Pt (Fm$\bar{3}$m, No. 225), diffusion of interstitial Ar, at rest Ar takes a site of Pt and pushes that atom out, under 1 bar of Ar, as if the solution stayed dilute and no compound formed | PBEsol + harmonic transition-state theory on rescaled r²SCAN geometries and vibrations (remark: not checked against measurements; run without spin, though r2SCAN would give the crystal moments; the small cell strains the interstitial, raising its energy; the small cell strains the saddle, raising its energy; the barrier differs much at the rougher settings that chose the path; reaching this path from the most stable site may cost more) | log₁₀[Φ/(atoms m⁻¹ s⁻¹)] at 100 °C -141.8 | log₁₀[Φ/(atoms m⁻¹ s⁻¹)] at 400 °C -71.6 | log₁₀[Φ/(atoms m⁻¹ s⁻¹)] at 800 °C -39.1
a-InGaO (In:Ga = 3:1), O atom (bonded to 1 In and 2 Ga; 3.85 Å from the defect) at an O vacancy (charge 0; the missing O was bonded to 3 In and 1 Ga; nearest metals Ga at 1.6 Å, In at 2.0 Å, In at 2.3 Å, In at 2.7 Å and Ga at 3.4 Å) | r2SCAN (remark: such values missed their lab check; a learned potential made the glass; it may ionize in a larger cell) | C_Q (e²qQ/h) of ¹⁷O 4.43 MHz | asymmetry parameter η of the electric field gradient tensor 0.71
corundum (Al$_2$O$_3$), As incorporated on the Al sublattice (AsAl), net spin 1 μB at charge -3 and 0 μB at charge -4, in a metastable form at charge -4 | r2SCAN (remark: one charge is never the lowest (negative U); an unsure charge correction; this method missed its lab check) | charge-state transition level (3-/4-) referenced to the VBM 6.68 eV | charge-state transition level (3-/4-) under the CBM 0.47 eV
(10$\bar{1}$4) FeCl$_2$ surface, reaction Fe* + 2 Cl* + 2 NH3(g) → Fe vacancy + FeCl2(NH3)2(g) at a top Fe atom (originally bonded to 5 Cl), 1.50 nm² cell | rev-vdW-DF2//r²SCAN+rVV10 (remark: not checked against measurements; includes a rearrangement of the surface; its electronic state is in doubt; the vacancy's form may be peculiar to r2SCAN+rVV10) | overall ΔE per removed atom -0.42 eV
InGaZnO$_4$ in the amorphous state, O atom (bonded to 2 In and 1 Ga; 3.38 Å from the defect) at an O vacancy with one H 2.6 Å away (charge -1; as H on metal; the missing O was bonded to 1 In, 1 Ga and 1 Zn; the metals nearest to the vacant site are In at 1.5 Å, Ga at 1.6 Å, Ga at 2.6 Å, Ga at 3.5 Å and Ga at 3.6 Å) | r2SCAN (remark: such values missed their lab check; a learned potential made the glass; the structure isn't a minimum in HSE06; metals trap two of the electrons, and in HSE06 such forms are almost never as stable as charge +1) | C_Q (e²qQ/h) of ¹⁷O 4.86 MHz | asymmetry parameter η of the electric field gradient tensor 0.40
wurtzite GaN (P6$_3$mc, No. 186), Al incorporated on the Ga sublattice adjacent to Mn incorporated on the Ga sublattice (AlGa–MnGa), charge -1, spin 5/2, about C1 symmetry, nucleus: Ga with 4 N at 1.91 to 1.96 Å, 3.18 Å from the atom with the most spin | r²SCAN on HSE06 geometries (remark: the isotropic part lacks core polarization; in a test radical the isotropic part was over 25% off the all-electron value) | ⁶⁹Ga isotropic hyperfine coupling 9.97 MHz | anisotropic part (A∥ − a$_{iso}$)/2 of the ⁶⁹Ga hyperfine interaction 0.60 MHz
a-SiO$_2$ terminated by OSi(CH3)3 (2.1 nm⁻²) and OH (2.1 nm⁻²), C atom (in C11H20O2; bonded to 2 C and O) of reacted 2,2,6,6-tetramethyl-3,5-heptanedione (enol) (turned into C12H23O2 (with CH3 from the slab, on Si)), coverage 0.69 per nm² | r²SCAN on r²SCAN+rVV10 geometries (remark: one small patch, and a learned potential made the glass; the surface is metastable, as it has a lower form; other products may be lower) | net Bader charge of the carbon atom in the ground state 0.33 e | final-state partial charge on C from Bader analysis, including the charge of the core hole -0.61 e | Bader electron gain ΔN of the adsorbate in response to core ionization (overestimates the transferred charge) 0.16
wurtzite BeO, F incorporated on the O sublattice (FO), net spin 1 μB at charge -2 and 0 μB at charge -3, in a metastable form at charge -2 | HISS (remark: it has rearranged away from the named sites; one charge is never the lowest (negative U); such values missed their lab check) | E$_{abs}$ for electron photoemission to the conduction band from q = -3 (vertical) 4.27 eV | vertical transition energy for radiative hole capture, initial charge state -3 6.58 eV
interstitial hydrogen in amorphous indium tungsten zinc oxide (In:W:Zn = 3:1:2) | HSE06 (relaxed in HSE06) (remark: a learned potential made the glass; not checked against measurements) | standard deviation among sites of the energy of the hydroxyl form with two neighbouring trapped electrons minus that of the hydride form in the -1 charge state 0.41 eV
PtAl$_2$ (Fm$\bar{3}$m, No. 225), fluorite-type structure, under a constant hydrostatic pressure of 4 GPa, in tension along [100], other stresses relaxed, stress and strain counted from the hydrostatic state | r2SCAN (remark: past the first instability in r2SCAN) | min. phonon freq. (10% tensile strain, small-supercell q-points, excl. Γ acoustic modes, imaginary if < 0) 0.68 THz | min. phonon freq. (12.5% tensile strain, small-supercell q-points, excl. Γ acoustic modes, imaginary if < 0) -1.19 THz | min. phonon freq. (20% tensile strain, small-supercell q-points, excl. Γ acoustic modes, imaginary if < 0) -2.30 THz | min. phonon freq. (32.5% tensile strain, small-supercell q-points, excl. Γ acoustic modes, imaginary if < 0) -2.48 THz | min. phonon freq. (50% tensile strain, small-supercell q-points, excl. Γ acoustic modes, imaginary if < 0) -5.96 THz
a-GaZnO (Ga:Zn = 1:5), O atom (bonded to 2 Ga and 2 Zn; 2.97 Å from the defect) at an O vacancy (charge 0; the missing O was bonded to 2 Ga and 1 Zn; nearest metals Ga at 1.5 Å, Ga at 1.5 Å, Zn at 2.1 Å, Zn at 3.0 Å and Zn at 3.4 Å) | r2SCAN (remark: not checked against measurements; a learned potential made the glass; with the core hole its sign may differ) | initial-state ΔBE(O 1s) vs. the O mean in the defect-free film 0.39 eV | O 1s binding energy shift in the initial-state approximation, relative to the same atom without the defect -0.08 eV
Si–O bond-breaking reaction of the SiO$_2$ model cluster Si(OSiH$_3$)(OH)F-OSiH$_3$ with HF and H$_3$PO$_4$ in water, 3 further explicit waters, etchant at 1 mol/L, its parts already together, associative path | ωB97M-V/SMD//B3LYP-D4 (remark: this method missed its lab check) | gas-phase electronic contribution to the activation free energy at 25 °C -34.7 kJ/mol | implicit solvation contribution to the free energy barrier at 25 °C 15.2 kJ/mol | zero-point correction to the Gibbs free energy barrier at 25 °C 0.3 kJ/mol | thermal enthalpy contribution to ΔG‡ at 25 °C -0.6 kJ/mol | activation entropy term −TΔS‡ at 25 °C 57.6 kJ/mol
substitutional defect Ca_W in an unsupported 2H-WSe$_2$ sheet one monolayer thick | dielectric-dependent range-separated hybrid r²SCAN (remark: such values missed their lab check) | charge-state transition level (1+/0) referenced to the VBM 0.31 eV | charge-state transition level (1+/0) under the CBM 2.27 eV | vacuum-referenced (+1/0) charge transition level -5.46 eV | charge-state transition level (0/1-) referenced to the VBM 1.15 eV | charge-state transition level (0/1-) under the CBM 1.43 eV | vacuum-referenced (0/-1) charge transition level -4.62 eV
rhombohedral perovskite LaAlO$_3$, W incorporated on the Al sublattice (WAl), with the pure elements as reservoirs | HSE06 (remark: a hybrid suits this metal reservoir poorly; not checked against measurements) | formation energy (E$_F$ = E$_g$/2) 3.71 eV | ground-state defect charge for E$_F$ − E$_V$ = E$_g$/2 3 e | ΔE$_f$(q = +3) with the Fermi energy at the VBM -4.51 eV | ΔE$_f$(q = +2) with the Fermi energy at the VBM -1.55 eV | ΔE$_f$(q = +1) with the Fermi energy at the VBM 1.95 eV | ΔE$_f$(q = 0) with the Fermi energy at the VBM 5.99 eV
extra O atom at an interstitial site near the amorphous HfO$_2$/amorphous Al$_2$O$_3$ interface, 4.9 Å into the amorphous Al2O3 from interface 1, bonded to 2 Al + 1 O at charge 0, bonded to 3 Al at charge -2 | HSE06 (remark: one site in one model; a metastable level; the defect moves or rebonds away from this site; not converged with the cell's size; its depth differs with its charge; this method missed its lab check) | 0/-1 trap level above the valence band edge of amorphous HfO$_2$ 2.39 eV | energy from the 0/-1 transition level up to the amorphous HfO$_2$ CBM 3.16 eV | 0/-1 trap level above the valence band edge of amorphous Al$_2$O$_3$ 2.36 eV | energy from the 0/-1 transition level up to the amorphous Al$_2$O$_3$ CBM 3.08 eV | -1/-2 trap level above the valence band edge of amorphous HfO$_2$ 1.86 eV | energy from the -1/-2 transition level up to the amorphous HfO$_2$ CBM 3.69 eV
the reaction Ru(hfac)2(CO)2* → Ru(hfac)(CO)2* + hfac* on Ru(0001) precovered with 0.6 hfac per nm², 1.59 nm² cell, hfac: hexafluoroacetylacetonate | RPBE//rev-vdW-DF2 (remark: any barrier to entering the layer is left out; DFT didn't follow the whole path) | saddle-point energy with respect to the gaseous reactant 1.66 eV
the aqueous cleavage of the Si-O bond of SiF3-OAl(OH)3⁻ (a cluster model of a silicate of Al) by F⁻, 3 further explicit waters, etchant at 1 mol/L, associative path | r²SCAN-D4/SMD//B3LYP-D4 (remark: this method missed its lab check; the change with temperature is unreliable; continuum solvation is poor at so high a charge; the metal has fewer neighbors than in many solids, so may react far more easily than its film; the metal may hold too few waters; forms with a further bridge, which can be much lower, were left out) | log10(k$_{Eyring}$/s⁻¹) per bond at 80 °C with 1 mol/L etchant 5.7
2H-AlN, Li incorporated on the Al sublattice adjacent to Ti incorporated on the Al sublattice (LiAl–TiAl), charge 0, spin 1/2, about Cs symmetry, nucleus: Ti with 4 N at 1.84 to 1.93 Å, part of the defect, 4.97 Å from the atom with the most spin | r²SCAN on HSE06 geometries (remark: transition-metal guests' couplings missed their lab check; in a test radical the isotropic part was over 25% off the all-electron value) | ⁴⁷Ti Fermi contact term a$_{iso}$ -0.91 MHz | axial component of the ⁴⁷Ti hyperfine tensor, (A∥ − a$_{iso}$)/2 -0.12 MHz
NbSi$_2$ (P6$_2$22, No. 180), Re incorporated on the Nb sublattice (ReNb) | RPBE on r²SCAN geometries (remark: not checked against measurements) | heat of solution of rhenium (references: bulk Re and bulk Nb) 0.90 eV
W (Pm$\bar{3}$n, No. 223), diffusion of interstitial He | PBEsol + harmonic transition-state theory on rescaled r²SCAN geometries and vibrations (remark: not checked against measurements; rough, as the barrier is comparable to kT; most of the impurity would be trapped at vacancies, so a measured diffusivity would be lower) | log10 of the diffusion coefficient in m²/s at 100 °C -8.4 | log10 of the diffusion coefficient in m²/s at 400 °C -7.8 | log10 of the diffusion coefficient in m²/s at 800 °C -7.5 | apparent activation energy of the diffusion coefficient at 400 °C 0.09 eV | common logarithm of the diffusion frequency factor D₀ in m²/s at 400 °C -7.1
a free-standing (001) film of 6 cation layers cut from polar orthorhombic (Pca21) ZrO2, polar axis c, 1×2 cell, with 2 × (OH⁻ added on the positive face and H⁺ added on the negative face), doped with 1 Y for Zr and 1 interstitial H per 53 Å² cell, dopants in the outermost cation layer at the polarization's positive face | r²SCAN+rVV10 (remark: not checked against measurements; includes a lasting rearrangement of the host) | ΔE$_{sol}$ for host + bixbyite Y$_2$O$_3$ + H$_2$O → doped host + monoclinic ZrO$_2$ -1.178 eV per Y
monoclinic HfO$_2$ (P2$_1$/c, No. 14), In incorporated on the Hf sublattice adjacent to N incorporated on the O sublattice (InHf–NO), charge -1, spin 1/2, on the O site with 3 Hf at a mean 2.08 Å, about C1 symmetry, nucleus: O with 3 Hf at 2.04 to 2.15 Å, 2.77 Å from the atom with the most spin | PBEsol on HSE06 geometries (remark: this charge is never the stable one) | ¹⁷O isotropic hyperfine coupling constant -11.5 MHz | anisotropic part b of the ¹⁷O hyperfine interaction (A∥ = a$_{iso}$ + 2b) -7.42 MHz | eQV_zz/h at the ¹⁷O nucleus 0.84 MHz | local spin population from Voronoi analysis 0.047 electrons
amorphous In-Ga-Zn oxide (In:Ga:Zn = 5:1:3), O atom (bonded to 1 In, 1 Ga and 1 Zn; 3.56 Å from the defect) at an O vacancy (charge +2; the missing O was bonded to 2 In and 1 Ga; nearest metals In at 1.4 Å, In at 2.5 Å, Zn at 2.9 Å, Ga at 3.0 Å and Zn at 3.3 Å) | r2SCAN (remark: not checked against measurements; a learned potential made the glass; includes a lasting rearrangement of the glass; without the cell's charged background, about 0.2 eV higher per unit of positive charge; with the core hole its sign may differ) | initial-state ΔBE(O 1s) vs. the O mean in the defect-free film 0.47 eV | O 1s binding energy shift in the initial-state approximation, relative to the same atom without the defect 0.14 eV
HCOOH* → COOH* + H* on acac-precovered Ir(111) (1.9 acac/nm²), 1.61 nm² cell, acac: acetylacetonate | RPBE//rev-vdW-DF2 (remark: any barrier to entering the layer is left out) | saddle-point energy with respect to the gaseous reactant 0.91 eV
zinc blende InP, O incorporated on the P sublattice adjacent to O incorporated on the P sublattice (OP–OP), charge +1, spin 1/2, about Cs symmetry, nucleus: P with 4 In at 2.56 Å, 6.53 Å from the atom with the most spin, mean of 2 alike | PBEsol on HSE06 geometries (remark: this charge is never the stable one) | local spin population from Voronoi analysis 0.013 electrons
a-In–Ga–Zn–O with cation ratio In:Ga:Zn = 5:1:6, Zn atom (bonded to 4 O at 1.91 to 2.13 Å), defect-free, quenched sample 7 | r²SCAN with semicore states (remark: such values missed their lab check; a learned potential made the glass) | ⁶⁷Zn quadrupole coupling C_Q (eQV_zz/h) 19.2 MHz
Mo (Im$\bar{3}$m, No. 229), pair of substitutional copper (replacing molybdenum) and interstitial carbon atoms, 108-site supercell, 1.89 Å apart, sharing 4 host neighbours, C beside 5 Mo | r2SCAN | change in relaxation volume upon pair formation -2.3 Å3 | greatest distance moved by a host atom 0.34 angstrom | partial charge on copper from Bader analysis -0.24 e | closest Cu-Mo contact 2.59 angstrom | off-center displacement of Cu 0.41 angstrom | partial charge on carbon from Bader analysis -1.39 e
(001)-oriented polar orthorhombic ZrO$_2$ (space group Pca2_1) between short-circuited (110)-oriented molybdenum electrodes, 8 cation planes thick, bcc Mo strained to fit the film, abrupt single-domain model, polarization counted from cubic fluorite, with 1/2 O removed for each outermost cation at its top interface, polarized toward the top interface, planes counted from the interface that the polarization points away from | r²SCAN+rVV10 (remark: not checked against measurements) | PDOS of cation plane 1 at the Fermi level 0.10 per eV per cation | PDOS of cation plane 2 at the Fermi level 0.0065 per eV per cation | PDOS of cation plane 3 at the Fermi level 0.00035 per eV per cation | PDOS of cation plane 4 at the Fermi level 4.6e-05 per eV per cation | PDOS of cation plane 5 at the Fermi level 0.00013 per eV per cation | PDOS of cation plane 6 at the Fermi level 0.0020 per eV per cation
NiSi (Pnma, No. 62), random substitution of nickel by rhodium, 12.0 per 100 lattice sites, or 24% of the Ni sites | r²SCAN on PBEsol geometries (remark: a cell changed shape, which a film might not allow) | g(E$_F$), electronic density of states per atom at the Fermi level 0.25 states/(eV atom)
Ga$_2$O$_3$ in the amorphous state, H atom (neighbours Ga at 1.78 Å (which has 4 O), Ga at 1.78 Å (4 O); nearest O at 2.57 and 2.58 Å) at an O vacancy holding one H (charge +1; as H on metal; the missing O was bonded to 3 Ga; nearest metals Ga at 1.8 Å, Ga at 2.2 Å, Ga at 2.3 Å, Ga at 3.1 Å and Ga at 3.6 Å) | LAK on r²SCAN geometries (remark: such values missed their lab check, which had only other elements; a learned potential made the glass) | ²H C_Q 0.068 MHz | asymmetry parameter η of the electric field gradient tensor 0.18
O vacancy near the o-Hf$_{0.5}$Zr$_{0.5}$O$_2$(100)/a-SiO$_2$ interface, 5.7 Å into the amorphous SiO2 from interface 1 | TASK (remark: one site in one model; a metastable level in HSE06; includes a wider rearrangement of the stack; the same calculation in HSE06 missed its lab check) | ε(+2/+1) − E$_{VBM}$ (orthorhombic Hf$_{0.5}$Zr$_{0.5}$O$_2$) 2.92 eV | ε(+1/0) − E$_{VBM}$ (orthorhombic Hf$_{0.5}$Zr$_{0.5}$O$_2$) 3.31 eV
nitrided SiO$_2$ layer on the basal faces of 4H-SiC, O atom (bonded to 2 Si at 1.63 to 1.64 Å with an angle of 119°; 3.6 Å from the defect's centre; 0.9 Å into the amorphous SiO2 from the interface at the Si face (0001) of 4H-SiC) at interstitial H (charge -1; 3.1 Å into the amorphous SiO2 from the interface at the Si face (0001) of 4H-SiC) in a stack | PBEsol ΔSCF on HSE06 geometries (remark: atoms' shifts narrowly missed their lab check; one small model of the interface) | ΔE$_B$(O 1s) relative to the same atom in the defect-free system -0.38 eV | contribution of initial-state effects to the oxygen 1s XPS shift compared with the same atom without the defect -0.40 eV | final-state contribution to the O 1s core-level shift relative to the same atom without the defect 0.02 eV